Calculated properties

Within r2SCAN+rVV10, the band of the Zn-C stretch of CH2 bonded to C and Zn (one mode per cell) at the reacting site after the step O-SiMe3* + ZnEt2 → O-ZnEt* + SiMe3Et (earlier: SiMe3(NMe2) binds at O-H and loses NMe2 as HNMe2) on OH-terminated α-cristobalite SiO2(101) with 4.9 single Si-OH groups per nm² (cell area 1.6 nm²) (remark: the product may have lower forms) is found to have a mean length of the stretching bonds of 1.928 Å and a Cartesian force constant between the bond's two atoms (along the bond) of 12.1 eV/Å².